{"compound": "PtCu3", "space_group": "P4/nmm", "system": "+1.2% biaxial strain in the (001) plane", "method": "PET-MAD-S 1.6 (machine-learned potential)", "strain energy [meV per atom]": 0.994, "mean biaxial stress (tension positive) [GPa]": 0.968}
{"compound": "C6H8N2O2", "space_group": "P21/c", "system": "+2.4% biaxial strain in the (001) plane", "method": "HSE06+D3(BJ)", "effective mass of electrons [m₀]": 2.72}
{"compound": "ordered Zr4CuAs0.5P0.5", "space_group": "P4/m", "method": "r²SCAN", "average volume per atom [Å³ per atom]": 19.2}
{"compound": "SrLaAgSe3", "space_group": "C2/m", "system": "+1.5% biaxial strain in the (010) plane, other dimensions held", "method": "HSEsol", "theoretical direct gap Eg,dir [eV]": 1.730}
{"compound": "Pt4Ag3Sn", "space_group": "I4/mmm", "system": "+2.4% biaxial strain in the (110) plane", "method": "HSE06", "theoretical electronic band gap [eV]": 0.00}
{"compound": "Pb6SSe4Te", "space_group": "P3m1", "system": "+2.4% biaxial strain in the (0001) plane", "method": "HSE06", "lattice parameter a [Å]": 4.483, "c-axis length [Å]": 20.93, "density ρ [g/cm³]": 7.835, "mean nearest-neighbour distance [Å]": 3.103, "shortest S–X distance (X in the first shell) [Å]": 3.044, "longest S bond length in the first coordination shell [Å]": 3.045}
{"compound": "CoGe2", "space_group": "C2/m", "system": "+2% biaxial strain in the (001) plane", "method": "r²SCAN", "electronic density of states near the Fermi level (within about 0.2 eV) [states/eV per atom]": 0.497, "strain energy [meV per atom]": 8.097, "mean biaxial stress (tension positive) [GPa]": 4.346}
{"compound": "GaAl3P3Bi", "space_group": "R3m", "method": "GFN1-xTB (tight binding)", "compression modulus [GPa]": 57}
{"compound": "C3H9ClSi", "space_group": "P21/m", "system": "+3% biaxial strain in the (100) plane", "method": "HSE06+D3", "theoretical electronic band gap [eV]": 7.17}
{"compound": "TaNb4Ru5", "space_group": "P2/m", "system": "+1.6% uniaxial strain along [001]", "method": "PBEsol", "remark": "doubtful", "strain energy [meV per atom]": 2.767}
{"compound": "La2ZrO2", "space_group": "I4/mmm", "method": "HSE06", "electronic density of states near the Fermi level (within about 0.2 eV) [states/eV per atom]": 0.843, "polycrystalline shear modulus in the Voigt-Reuss-Hill approximation [GPa]": 23.05, "Young's modulus (Voigt–Reuss–Hill average) [GPa]": 59.18, "second-order elastic constant C11 [GPa]": 92.88, "second-order elastic constant C12 [GPa]": 38.35, "second-order elastic constant C13 [GPa]": 26.64}
{"compound": "Zr2MnIr2CuAl2", "space_group": "Fmm2", "system": "+2.25% biaxial strain in the (100) plane", "method": "PBEsol", "electronic density of states near the Fermi level (within about 0.4 eV) [states/eV per atom]": 0.531, "strain energy [meV per atom]": 13.63, "mean biaxial stress (tension positive) [GPa]": 6.393}
{"compound": "ordered Hg0.5Zn0.5Se0.125S0.125Te0.75", "space_group": "P1", "system": "+1.2% biaxial strain in the (001) plane", "method": "r²SCAN", "remark": "doubtful: the gap is so narrow that the bands may be crossed or inverted", "theoretical electronic band gap [eV]": 0.14}
{"compound": "Zr2TiNi2Si3", "space_group": "Cmc21", "method": "HSE06", "theoretical electronic band gap [eV]": 0.00}
{"compound": "Sc6PtSe2", "space_group": "P-62m", "system": "on the lattice of Sc6PtTe2", "method": "r2SCAN+SOC", "electronic density of states near the Fermi level (within about 0.2 eV) [states/eV per atom]": 1.143}
{"compound": "Ti3MoAl2", "space_group": "Cmmm", "method": "OFR2", "remark": "doubtful: it includes the strain energy of another functional's geometry", "E_f [eV atom⁻¹]": -0.39}
{"compound": "SiCl2F3At", "space_group": "Cmce", "system": "at 0.5 GPa", "method": "r2SCAN+D3(BJ)", "effective mass of electrons [m₀]": 1.32}
{"compound": "Zr2NiSbP", "space_group": "P63/mmc", "system": "+3.6% biaxial strain in the (0001) plane", "method": "r²SCAN", "electronic density of states near the Fermi level (within about 0.2 eV) [states/eV per atom]": 0.400, "strain energy [meV per atom]": 22.14, "mean biaxial stress (tension positive) [GPa]": 5.530}
{"compound": "CuGaF4", "space_group": "P-43m", "system": "at 4 GPa", "method": "r²SCAN", "density ρ [g/cm³]": 4.219}
{"compound": "CsRb2MnO4", "space_group": "I-42m", "method": "LDA", "theoretical electronic band gap [eV]": 0.95}
{"compound": "Ag6SeO6", "space_group": "R-3", "system": "+2% biaxial strain in the (11-20) plane, other dimensions held", "method": "r²SCAN", "mean nearest-neighbour distance [Å]": 2.001, "shortest O–X distance (X in the first shell) [Å]": 1.846, "longest O bond length in the first coordination shell [Å]": 1.846}
{"compound": "CdP2", "space_group": "R3m", "method": "rev-vdW-DF2", "theoretical electronic band gap [eV]": 0.00, "observed": "CdP2 (phase not stated): band gap 2.02 eV"}
{"compound": "Ba2AuNiSb2", "space_group": "P-6m2", "method": "PBEsol", "second-order elastic constant C33 [GPa]": 69.37, "second-order elastic constant C44 [GPa]": 26.27, "Poisson's ratio (Voigt–Reuss–Hill average)": 0.297, "longitudinal sound speed in the polycrystalline material [km s⁻¹]": 3.463, "vt (polycrystal) [km s⁻¹]": 1.859, "Debye temperature ΘD from the average sound velocity [K]": 201.7}
{"compound": "CuPt2NiAl4", "space_group": "Cmmm", "method": "PBEsol", "E_f [eV atom⁻¹]": -0.70}